Calculated properties

YP3O9 (C2221); r²SCAN; G 39.1 GPa; elastic modulus (E) 101 GPa; ν 0.30; crystallographic density D_x 3.29 g/cc; bulk modulus under hydrostatic loading 80.9 GPa; elastic anisotropy index Aᵁ 1.1